DFT results

Within PBEsol on HSE06 geometries, the Li_{C} defect in C (carbon) (space group No. 227) (charge -1, spin 1, about Cs symmetry, nucleus: C with 4 C at 1.49 to 1.55 Å, 1.49 Å from the atom with the most spin, mean of 2 alike) is found to have an A_iso(¹³C) of -5.09 MHz, a b(¹³C) (where A∥ = a + 2b) of 0.95 MHz and a ∫(ρ↑ − ρ↓) dV over the atom's Voronoi cell of 0.006 electrons.